TlSe (space group P63/mmc) by DFT-PBE -> N(E) within ~0.2 eV of E_F 0.543 states/eV per atom, average electron speed at the Fermi level 5.391 10⁵ m/s
B4 MgO, (10-10) surface plane, film 8.6 angstroms in thickness by DFT-HSE06 -> ionization potential (IP) 6.55 eV; vs lab value: MgO (Fm-3m): ionisation energy = 9.1 eV (UPS)
CsI3 (space group Pnma), (001) surface plane, film 10.5 angstroms in thickness by DFT-PBE -> electron affinity χ 4.07 eV
In5P2As2Sb (space group I-4m2) by MACE-MPA-0+D3(BJ) (machine-learned potential) -> bulk modulus 60 GPa
PbSiN2 (space group P3m1) by DFT (LDA) (remark: doubtful) -> average electron effective mass 0.60 m_e
Ni2GeSi (space group Pmn21), (100) surface, 5.1 Å film by DFT-PBE -> WF 4.52 eV
Mo4Se7S (space group R3m), sheet, 2 layers by PBE+D3(BJ) (remark: doubtful) -> ionization potential (IP) 4.94 eV
InBiPBr, atomically thin sheet, at an in-plane biaxial strain of +2% by DFT-PBE (remark: doubtful) -> electron affinity χ 4.97 eV